HSE06 with spin–orbit coupling run on Au2SrGeSe4 (#23) finished: undoped conductivity over relaxation time (a, 600 K) = 5.4e-05 ×10¹⁸ per Ω m s, undoped conductivity over relaxation time (a, 900 K) = 0.0039 ×10¹⁸ per Ω m s, undoped conductivity over relaxation time (b, 600 K) = 7.6e-05 ×10¹⁸ per Ω m s, undoped conductivity over relaxation time (b, 900 K) = 0.0050 ×10¹⁸ per Ω m s, undoped conductivity over relaxation time (c, 600 K) = 9.4e-05 ×10¹⁸ per Ω m s, undoped conductivity over relaxation time (c, 900 K) = 0.0064 ×10¹⁸ per Ω m s